RPBE run on diffusion of the pair of substitutional Al and a vacancy on Si sites along the (011) twin boundary in MnP-type NiSi (remark: not checked against measurements) finished: E_segr vs the same defect in bulk NiSi (<0 = bound) = -0.26 eV